At the BEEF-vdW on rev-vdW-DF2 geometries level, an ordered monolayer of the alcohol C8H18O (R-OH → RO* + H*, R = octyl, H* on a surface anion) on unpassivated (110) face of rutile-structured GeO2 (coverage 2.8 molecules nm⁻², 1 per surface cell) (remark: not checked against measurements; sensitive to the slab's thickness) shows a ΔE_rxn per molecule (vs uncoated surface + gas, negative if favourable) of -1.58 eV.

At the r2SCAN level, an O atom (bonded to 1 Ga and 3 Zn; 3.60 Å from the defect) at interstitial H (charge +1; as a hydroxyl; nearest metals Zn at 2.3 Å, Ga at 2.5 Å, Ga at 2.6 Å, Zn at 2.7 Å and Ga at 3.1 Å) in amorphous oxide with a metal composition of In:Ga:Zn = 1:3:6 (remark: such values missed their lab check; a learned potential made the glass) shows a NQCC C_Q for ¹⁷O of -2.18 MHz and an asymmetry parameter of the nuclear quadrupole interaction of 0.85.